First-principles data

With RPBE, we obtain for Ti diffusion along the Σ7 (21-30)[0001] symmetric tilt grain boundary in hcp Ru (remark: the same calculation in r2SCAN missed its lab check) a segregation energy from its most stable site in bulk Ru (negative if bound) of -0.94 eV.